First-principles data

Mg$_{2}$VN$_{3}$ (Cmc2$_{1}$), vanadium on the magnesium site; hybrid DFT (HSE06); (2+/3+) CTL above the VBM: 0.84 eV; (2+/3+) CTL below the CBM: 2.22 eV; (+/2+) CTL above the VBM: 1.43 eV; (+/2+) CTL below the CBM: 1.62 eV; (0/+) CTL above the VBM: 2.58 eV; (0/+) CTL below the CBM: 0.47 eV
AcCl$_{3}$ (P6$_{3}$/m), substitutional selenium impurity at the chlorine site; hybrid DFT (HSE06) (remark: further charges may be stable); (2+/3+) CTL above the VBM: 1.15 eV; (2+/3+) CTL below the CBM: 5.22 eV; (+/2+) CTL above the VBM: 1.36 eV; (+/2+) CTL below the CBM: 5.01 eV; (0/+) CTL above the VBM: 2.05 eV; (0/+) CTL below the CBM: 4.32 eV
MgBeSn$_{2}$As$_{4}$ (I-4), substitutional carbon impurity at the arsenic site; DD-RSH-CAM; (−/0) CTL above the VBM: 0.04 eV; (−/0) CTL below the CBM: 1.30 eV
Li$_{7}$NbO$_{6}$ (R3), substitutional tungsten impurity at the niobium site; hybrid DFT (HSE06) (remark: The perfect crystal gains by a distortion that a defect or a carrier set off in another calculation, so it is probably unstable at 0 K, and these numbers are for the undistorted form); (0/+) CTL above the VBM: 3.72 eV; (0/+) CTL below the CBM: 1.64 eV; (−/0) CTL above the VBM: 4.65 eV; (−/0) CTL below the CBM: 0.71 eV